Simulation summary

DFT-PBEsol run on NaLiSe2 [P-6m2] finished: highest Gamma-point phonon wavenumber of the calculated cell = 259.2 cm-1, energy difference ΔE with respect to the P3m1 arrangement having 50% dissimilar-atom pairs = 0.408 meV atom⁻¹
PET-OMat-S (machine-learned potential) run on Pb3CdTe4 [I4/mmm, No. 139] finished: highest Gamma-point phonon wavenumber of the calculated cell = 110.9 cm-1, total-energy difference E − E(ordered P4/mmm) = -0.368 meV atom⁻¹
MACE-MPA-0 (machine-learned potential) run on Zn2ZrTiO6 [R-3, No. 148], ordering with R-3 symmetry, 100% of pairs unlike finished: highest Gamma-point phonon wavenumber of the calculated cell = 708.4 cm-1, total-energy difference E − E(ordered R3) = 6.475 meV atom⁻¹
PET-OMAD-S (machine-learned potential) run on rhombohedral bismuth finished: highest Gamma-point phonon wavenumber of the calculated cell = 91.39 cm-1
PW91 run on InAgO [Cmme, No. 67] finished: highest Gamma-point phonon wavenumber of the calculated cell = 415.2 cm-1
DFT-PBEsol run on CsCdI2Br [Fmmm, No. 69] finished: highest Gamma-point phonon wavenumber of the calculated cell = 136.3 cm-1, total-energy difference E − E(ordered Pmmm) = 18.16 meV atom⁻¹
DFT-PBEsol run on WCrO6 [P4/nmm, No. 129] finished: highest Gamma-point phonon wavenumber of the calculated cell = 1033 cm-1
DFT-PBEsol run on ZrO2 [Pbcn] finished: highest Gamma-point phonon wavenumber of the calculated cell = 756.5 cm-1
CHGNet 0.3.0+D3(BJ) (machine-learned potential) run on CoZnTe2 [P-4m2, No. 115], (001) biaxial strain, ε = +3% finished: highest Gamma-point phonon wavenumber of the calculated cell = 189.7 cm-1, strain energy Es = 4.048 meV atom⁻¹, mean biaxial stress (tension positive) = 0.811 GPa
DFT (LDA) run on GeO (germanium monoxide), sheet finished: highest Gamma-point phonon wavenumber of the calculated cell = 602.6 cm-1
DFT-PBE run on rhombohedral Sb [R-3m] finished: highest Gamma-point phonon wavenumber of the calculated cell = 145.6 cm-1
vdW-DF-C09 run on Pb2TeSe [Pmc2_1, No. 26] finished: highest Gamma-point phonon wavenumber of the calculated cell = 129.2 cm-1
CHGNet 0.3.0 (machine-learned potential) run on MgMnF4 [P4/mmm, No. 123] finished: highest Gamma-point phonon wavenumber of the calculated cell = 422.6 cm-1